First-principles data

[transition-state theory on rev-vdW-DF2//r2SCAN+rVV10] hydroxylated anatase TiO2(001) carrying 4.7 singly coordinated OH per nm², etch step HBr(g) → Br (on 1 Ti) + H (on 1 O) (HBr splitting its H-Br bond, starting over Ti and O), in-plane supercell area: 1.28 nm2 (remark: not checked against measurements): log10(rate/s⁻¹) per free site, from the gas at 1 Torr and 25 °C = 3.8, log10(rate/s⁻¹) per free site, from the gas at 1 Torr and 250 °C = 3.3, log10(rate/s⁻¹) per free site, from the gas at 1 Torr and 600 °C = 3.3, log10 of the first-order rate constant in s⁻¹ for reaction of the adsorbed reactant at 25 °C = 10.1, log10 of the first-order rate constant in s⁻¹ for reaction of the adsorbed reactant at 250 °C = 10.9
[detailed balance with unit sticking on optB88-vdW//rev-vdW-DF2] MoOBr3 adsorbed on the Mo(110) surface (remark: the same calculation in rev-vdW-DF2 missed its lab check on binding energies): desorption rate constant at 200 °C, log10(k/s⁻¹) = -42.0, desorption rate constant at 300 °C, log10(k/s⁻¹) = -31.4, desorption rate constant at 400 °C, log10(k/s⁻¹) = -23.9
[r2SCAN+rVV10] tetragonal (P42/nmc) ZrO2 with Sc on 12.5% of the cation sites and Nb on 12.5% of the cation sites, stress-free, one quasi-random Zr24Sc4Nb4O64 cell: mean Bader charge on Sc atoms = 2.14 e, mean Bader charge on Zr atoms = 2.70 e, mean Bader charge on Nb atoms = 2.85 e, mean Bader charge on O atoms = -1.32 e
[r2SCAN-D4//ωB97X-D3(BJ)] gaseous CuS, name: copper monosulfide (remark: not checked against measurements): vertical ionization potential = 8.58 eV, IE_ad = 8.62 eV, VEA = 2.01 eV, adiabatic electron affinity = 2.04 eV, anion vertical detachment energy = 2.01 eV
[PBEsol on rescaled r2SCAN geometries] Rh in Fm-3m, free-standing 1.1 nm thick (111) film, 5 atomic layers, with 8 O atoms/nm² adsorbed in an ordered layer on the top face, 300 K, current along [10-1] (remark: not checked against measurements; functionals differ widely on its moments): ballistic conductance normalised to width = 21.9 G₀/nm, ballistic conductance normalised to cross-sectional area = 1.56 ×10¹⁵ S/m², ballistic conductance per area normalized to the bulk value = 0.669, bulk-normalized conductivity (CRTA, same τ as bulk) = 0.447, ballistic conductance relative to the clean film along the same crystal direction = 0.815
[DD-r2SCAN] baddeleyite-type HfO2, N interstitial (N_i), total spin moment of 0 μB in the -1 charge state and 1 μB in the -2 charge state (remark: a lower electronic state was found; one charge is never the lowest (negative U); the host also self-traps holes; such values missed their lab check): Eem for hole capture at q = -2 (vertical, if radiative) = 1.68 eV
[PBEsol on HSE06 geometries] 4H-SiC in P63mc, interstitial N next to interstitial N, 4H polytype, charge -1, spin 1/2, about C1 symmetry, nucleus: C with 4 Si at 1.83 to 1.96 Å, 2.3 Å from the atom with the most spin (remark: this charge is never the stable one): ¹³C Fermi contact term a = 69.2 MHz, anisotropic ¹³C HFC A_aniso (A∥ = A_iso + 2A_aniso) = 10.6 MHz, integrated spin magnetization in the atom's Voronoi volume = 0.112 electrons
[r2SCAN] amorphous InGaZnO4 quenched at 270 K/ps, O atom (bonded to 2 In and 1 Ga; 3.11 Å from the defect) at an O vacancy holding one H (charge +1; as H on metal; the missing O was bonded to 2 In, 1 Ga and 1 Zn; nearest metals Ga at 1.8 Å, In at 2.2 Å, In at 2.3 Å, Zn at 2.4 Å and In at 3.6 Å) (remark: such values missed their lab check; a learned potential made the glass): ¹⁷O quadrupolar coupling constant C_Q = 4.27 MHz, EFG tensor asymmetry = 0.61